According to DFT-HSE06, a substitutional Fe dopant (FeSi) in Si (lowest-energy structure taken separately for each charge) (remark: the spin is unsure) has an algebraically smallest eigenvalue of P_ij, the elastic dipole tensor, in the 0 charge state (positive if the crystal expands) of -4.2 eV, an intermediate eigenvalue of the elastic dipole tensor in charge state 0 (positive for lattice expansion) of 4.1 eV and a maximum eigenvalue of the elastic dipole tensor P_ij for q = 0 (positive = expansive) of 4.4 eV. At the ωB97M-V//r2SCAN+rVV10 level, the reaction O-SnBr3* + H2O → O-SnBr2(OH)* + HBr (co-reactant's ligand exchange; following O-H* + SnBr4 → O-SnBr3* + HBr; the grafted Sn is bonded to two O of the surface) on OH-terminated amorphous InGaZnO₄ (6.9 OH/nm²) (A = 1.16 nm² per surface cell) (remark: not checked against measurements; one patch of a glass that a learned potential made) shows an adsorption energy before reaction (negative if bound) of -1.01 eV, a reaction energy from separated reactants to separated products of 1.03 eV, an energy of reaction from isolated reactants to isolated products, at the best site identified of 0.20 eV, a pre-desorption reaction energy, from separated reactants to adsorbed products of 0.68 eV and an energy required to desorb the gaseous product of 0.35 eV. At the PBEsol on rescaled r2SCAN geometries level, Nb (space group Im3̄m, No. 229) (remark: not checked against measurements) shows a bulk ballistic conductance per unit area along [110] at 300 K of 1.91 ×10¹⁵ S/m². At the rev-vdW-DF2//r2SCAN+rVV10 level, ZnMe2 adsorbed on fluorinated monoclinic HfO2(-111), with 18.3 F per nm² (non-dissociative adsorption, θ = 0.76 nm⁻²) (remark: not checked against measurements; the surface is metastable, as it has a lower form) shows an adsorption energy (negative if bound) of -0.31 eV. At the optB88-vdW//r2SCAN+rVV10 level, the reaction O-[C3H9Si]* + Ru(EtCp)2 → O-Ru(EtCp)* + [C3H9Si]EtCp (Ru(EtCp)2 = bis(ethylcyclopentadienyl)ruthenium) at a full inhibitor layer of (dimethylamino)trimethylsilane (bound by SiMe3(NMe2) + H* → SiC3H9* + C2H7N; 2.5 per nm²) on α-cristobalite SiO₂(101) surface with a single-silanol density of 4.9 nm⁻² (A = 1.63 nm² per cell) (remark: not checked against measurements; from a constrained structure, not a true saddle) shows a saddle-point energy relative to the isolated reactants of 4.26 eV and an activation energy from the adsorbed state of 5.09 eV. According to optB88-vdW//rev-vdW-DF2, Al(CH₃CH(CH₂)CH₃)2I* → Al(CH₃CH(CH₂)CH₃)I* + CH₃CH(CH₂)CH₃* on the Al/Sc-terminated Al₃Sc(111) surface (remark: the same calculation in rev-vdW-DF2 missed its lab check; an adsorbate has partly split) has an activation barrier relative to the adsorbed reactant of 0.70 eV. According to RPBE//rev-vdW-DF2, the loss of one H atom from adsorbed CH₃N(CH₂)CH₂CN(CH₃)CH₃ to the Ni(111) surface, leaving CH₃N(CH)CH₂CN(CH₃)CH₃* and H* has an activation barrier relative to the adsorbed reactant of 0.73 eV. At the harmonic transition-state theory on r2SCAN+rVV10//rev-vdW-DF2 level, the reaction SiClCH3* → CH3* + SiCl* on Si-terminated TaSi2(10-12) (remark: the same calculation in rev-vdW-DF2 missed its lab check on barriers; a lower path, on which other bonds change too, may exist) shows a log10 k_f(200 °C) in s⁻¹ of -1.3, a log10 k_f(300 °C) in s⁻¹ of 1.2, a log10 k_f(400 °C) in s⁻¹ of 2.9 and a log10 of the reverse rate constant in s⁻¹ at 300 °C, per site at unit coverages of -2.2.